crystal; case; functional; remark; result
amorphous InGaZnO₄ quenched at 270 K/ps; "In atom (neighbours O at 2.07, 2.15, 2.15, 2.20, 2.23 and 2.31 Å; nearest metal Ga at 2.99 Å; 4.33 Å from the defect) at interstitial H (charge 0; as H on metal; nearest metals Zn at 1.7 Å, Zn at 1.9 Å, In at 2.7 Å, Ga at 2.9 Å and Ga at 3.1 Å)"; HSE06 on r²SCAN geometries; "a learned potential made the glass; the structure isn't a minimum in HSE06; this form is never the stable one in HSE06"; "s-projected atomic spin population (PAW sphere) -0.001 electrons; p-orbital spin population in the atom's PAW sphere 0.001 electrons; atomic d spin population ρ_d within the PAW radius 0.001 electrons"
indium zinc oxide (amorphous, 1 In per 2 Zn); "O atom (neighbours In at 2.08 Å (which has 5 O), In at 2.17 Å (4 O), In at 2.19 Å (5 O); 2.56 Å from the defect) at an O vacancy (charge +1; the missing O was bonded to 2 In and 2 Zn; nearest metals In at 1.7 Å, Zn at 2.2 Å, Zn at 2.5 Å, In at 2.6 Å and Zn at 2.9 Å)"; LAK on r²SCAN geometries; "a learned potential made the glass; it may ionize in a larger cell; this form is never the stable one in HSE06"; "s-projected atomic spin population (PAW sphere) 0.006 electrons; p-orbital spin population in the atom's PAW sphere 0.065 electrons"
amorphous-phase Ga₂O₃; "Ga atom (neighbours O at 1.85, 1.88, 1.90 and 1.97 Å; nearest metal Ga at 2.71 Å; 1.87 Å from the defect) at an O vacancy (charge +1; the missing O was bonded to 3 Ga; nearest metals Ga at 1.8 Å, Ga at 1.9 Å, Ga at 2.6 Å, Ga at 3.1 Å and Ga at 3.5 Å)"; HSE06 on r²SCAN geometries; "a learned potential made the glass; this form is never the stable one in HSE06"; "s-projected atomic spin population (PAW sphere) 0.017 electrons; p-orbital spin population in the atom's PAW sphere 0.024 electrons; atomic d spin population ρ_d within the PAW radius 0.010 electrons"
amorphous phase of In-Ga-Zn-O with 2:1:2 cation stoichiometry; "H atom (neighbours Zn at 1.66 Å (which has 4 O); nearest O at 2.66 and 2.68 Å) with the most spin in its sphere at interstitial H (charge 0; as H on metal; nearest metals Zn at 1.7 Å, Ga at 3.0 Å, Zn at 3.4 Å, In at 3.4 Å and In at 3.5 Å)"; DFT-r2SCAN; "a learned potential made the glass; the structure isn't a minimum in HSE06; this form is never the stable one in HSE06"; s-projected atomic spin population (PAW sphere) 0.243 electrons
gallium zinc oxide (amorphous, 1 Ga per 2 Zn); "Ga atom (neighbours O at 1.83, 1.91 and 1.93 Å; nearest metal Ga at 3.02 Å; 2.03 Å from the defect) with the most spin in its sphere at an O vacancy holding one H (charge 0; as H on metal; the missing O was bonded to 1 Ga and 3 Zn; nearest metals Ga at 2.0 Å, Zn at 2.0 Å, Zn at 2.3 Å, Zn at 2.6 Å and Ga at 3.5 Å)"; DFT-r2SCAN; "a learned potential made the glass; this form is never the stable one in HSE06"; "s-projected atomic spin population (PAW sphere) 0.159 electrons; p-orbital spin population in the atom's PAW sphere 0.113 electrons; atomic d spin population ρ_d within the PAW radius 0.004 electrons"
amorphous In-Ga-Zn oxide (In:Ga:Zn = 2:3:1); "H atom (neighbours Ga at 1.54 Å (which has 3 O); nearest O at 2.24 and 2.62 Å) at an O vacancy holding one H (charge 0; as H on metal; the missing O was bonded to 2 Ga and 1 Zn; nearest metals Zn at 2.1 Å, In at 2.1 Å, In at 2.5 Å, Ga at 3.2 Å and Ga at 3.6 Å)"; HSE06 on r²SCAN geometries; "a learned potential made the glass; this form is never the stable one in HSE06"; s-projected atomic spin population (PAW sphere) 0.001 electrons
indium gallium oxide (amorphous, 1 In per 1 Ga); "In atom (neighbours O at 2.07, 2.10, 2.13, 2.19, 2.20 and 2.30 Å; nearest metal In at 3.17 Å; 2.67 Å from the defect) at interstitial H (charge 0; as H on metal; nearest metals Ga at 1.9 Å, Ga at 2.5 Å, In at 2.7 Å, Ga at 2.7 Å and In at 2.7 Å)"; HSE06 on r²SCAN geometries; "a learned potential made the glass; this form is never the stable one in HSE06"; "s-projected atomic spin population (PAW sphere) -0.002 electrons; p-orbital spin population in the atom's PAW sphere -0.002 electrons; atomic d spin population ρ_d within the PAW radius 0.001 electrons"
amorphous phase of In-Ga-Zn-O with 1:4:1 cation stoichiometry; "In atom (neighbours O at 2.07, 2.11, 2.16, 2.25 and 2.37 Å; nearest metal Zn at 3.15 Å; 6.42 Å from the defect) at an O vacancy holding one H (charge 0; as H on metal; the missing O was bonded to 3 Ga; nearest metals Ga at 1.8 Å, Ga at 2.0 Å, Ga at 2.3 Å, In at 2.9 Å and Zn at 3.1 Å)"; LAK on r²SCAN geometries; "a learned potential made the glass; the structure isn't a minimum in HSE06; this form is never the stable one in HSE06"; "s-projected atomic spin population (PAW sphere) 0.001 electrons; p-orbital spin population in the atom's PAW sphere 0.001 electrons; atomic d spin population ρ_d within the PAW radius 0.000 electrons"
amorphous phase of In-Ga-Zn-O with 1:3:6 cation stoichiometry; "O atom (neighbours Zn at 1.99 Å (which has 4 O), In at 2.09 Å (5 O), Zn at 2.16 Å (4 O), Zn at 2.16 Å (5 O); 2.43 Å from the defect) at interstitial H (charge 0; as H on metal; nearest metals Zn at 1.7 Å, Zn at 1.7 Å, Ga at 2.5 Å, Zn at 2.9 Å and In at 3.4 Å)"; LAK on r²SCAN geometries; "a learned potential made the glass; the structure isn't a minimum in HSE06; this form is never the stable one in HSE06"; "s-projected atomic spin population (PAW sphere) 0.005 electrons; p-orbital spin population in the atom's PAW sphere 0.087 electrons"
amorphous phase of In-Ga-Zn-O with 2:1:1 cation stoichiometry; "O atom (neighbours Zn at 2.02 Å (which has 4 O), In at 2.08 Å (4 O), In at 2.11 Å (4 O), In at 2.25 Å (6 O); 2.39 Å from the defect) at an O vacancy (charge +1; the missing O was bonded to 3 In and 1 Zn; nearest metals In at 1.4 Å, In at 2.5 Å, In at 2.6 Å, Zn at 2.6 Å and Zn at 3.6 Å)"; DFT-r2SCAN; "a learned potential made the glass; it may ionize in a larger cell; this form is never the stable one in HSE06"; "s-projected atomic spin population (PAW sphere) 0.010 electrons; p-orbital spin population in the atom's PAW sphere 0.048 electrons"
gallium zinc oxide (amorphous, 1 Ga per 1 Zn); "O atom (neighbours Ga at 1.83 Å (which has 4 O), Zn at 2.00 Å (4 O), Zn at 2.04 Å (4 O), Ga at 2.21 Å (4 O); 3.37 Å from the defect) at an O vacancy (charge +1; the missing O was bonded to 2 Ga and 1 Zn; nearest metals Ga at 1.8 Å, Zn at 2.0 Å, Ga at 2.7 Å, Ga at 3.5 Å and Ga at 3.6 Å)"; LAK on r²SCAN geometries; "a learned potential made the glass; this form is never the stable one in HSE06"; "s-projected atomic spin population (PAW sphere) 0.005 electrons; p-orbital spin population in the atom's PAW sphere 0.042 electrons"
amorphous phase of In-Ga-Zn-O with 1:1:4 cation stoichiometry; "Zn atom (neighbours O at 1.93, 1.96 and 1.97 Å; H at 1.80 Å; nearest metal Zn at 2.88 Å; 1.8 Å from the defect) at an O vacancy holding two H (charge +1; as two H on metals; the missing O was bonded to 1 In and 3 Zn; nearest metals Zn at 1.8 Å, Zn at 1.9 Å, Zn at 2.1 Å, In at 2.6 Å and Ga at 3.2 Å)"; LAK on r²SCAN geometries; "a learned potential made the glass; this form is never the stable one in HSE06"; "s-projected atomic spin population (PAW sphere) 0.004 electrons; p-orbital spin population in the atom's PAW sphere 0.015 electrons; atomic d spin population ρ_d within the PAW radius 0.017 electrons"
amorphous In-Ga-Zn oxide (In:Ga:Zn = 1:3:2); "In atom (neighbours O at 2.12, 2.19, 2.26 and 2.39 Å; H at 2.16 Å; nearest metal Ga at 2.95 Å; 2.16 Å from the defect) with the most spin in its sphere at an O vacancy holding one H (charge 0; as H on metal; the missing O was bonded to 1 In, 1 Ga and 1 Zn; nearest metals Zn at 1.9 Å, In at 2.2 Å, Ga at 2.9 Å, Zn at 3.3 Å and Zn at 3.7 Å)"; DFT-r2SCAN; "a learned potential made the glass; this form is never the stable one in HSE06"; "s-projected atomic spin population (PAW sphere) 0.088 electrons; p-orbital spin population in the atom's PAW sphere 0.066 electrons; atomic d spin population ρ_d within the PAW radius 0.008 electrons"
amorphous Ga-Zn oxide (Ga:Zn = 5:1); "O atom (neighbours Ga at 1.81 Å (which has 3 O), Ga at 1.88 Å (4 O), Ga at 1.97 Å (5 O); 1.96 Å from the defect) at an O vacancy holding one H (charge 0; as H on metal; the missing O was bonded to 3 Ga; nearest metals Ga at 1.6 Å, Ga at 1.7 Å, Ga at 1.9 Å, Zn at 3.2 Å and Ga at 3.3 Å)"; LAK on r²SCAN geometries; "a learned potential made the glass; this form is never the stable one in HSE06"; "s-projected atomic spin population (PAW sphere) 0.005 electrons; p-orbital spin population in the atom's PAW sphere 0.082 electrons"
amorphous phase of In-Ga-Zn-O with 1:1:2 cation stoichiometry; "Zn atom (neighbours O at 1.96, 1.98, 2.03 and 2.03 Å; nearest metal Zn at 3.08 Å; 2.02 Å from the defect) at an O vacancy (charge +1; the missing O was bonded to 2 Ga and 1 Zn; nearest metals Ga at 1.5 Å, Ga at 1.8 Å, Zn at 2.0 Å, In at 3.2 Å and Zn at 3.2 Å)"; DFT-r2SCAN; "a learned potential made the glass; the structure isn't a minimum in HSE06; this form is never the stable one in HSE06"; "s-projected atomic spin population (PAW sphere) -0.004 electrons; p-orbital spin population in the atom's PAW sphere -0.002 electrons; atomic d spin population ρ_d within the PAW radius 0.012 electrons"
amorphous In-Ga-Zn oxide (In:Ga:Zn = 1:2:1); "O atom (neighbours Ga at 1.89 Å (which has 4 O), Zn at 2.06 Å (4 O), In at 2.13 Å (6 O), Zn at 2.28 Å (5 O); 2.31 Å from the defect) at interstitial H (charge 0; as H on metal; nearest metals Zn at 1.7 Å, Ga at 2.3 Å, Ga at 2.6 Å, Ga at 2.9 Å and Ga at 3.0 Å)"; DFT-r2SCAN; "a learned potential made the glass; this form is never the stable one in HSE06"; "s-projected atomic spin population (PAW sphere) 0.007 electrons; p-orbital spin population in the atom's PAW sphere 0.094 electrons"
gallium zinc oxide (amorphous, 1 Ga per 5 Zn); "Zn atom (neighbours O at 1.93, 2.06 and 2.10 Å; nearest metal Zn at 2.90 Å; 1.84 Å from the defect) with the most spin in its sphere at an O vacancy (charge +1; the missing O was bonded to 4 Zn; nearest metals Zn at 1.8 Å, Zn at 2.3 Å, Zn at 2.5 Å, Zn at 2.7 Å and Zn at 3.1 Å)"; LAK on r²SCAN geometries; "a learned potential made the glass; it may ionize in a larger cell; this form is never the stable one in HSE06"; "s-projected atomic spin population (PAW sphere) 0.124 electrons; p-orbital spin population in the atom's PAW sphere 0.064 electrons; atomic d spin population ρ_d within the PAW radius -0.011 electrons"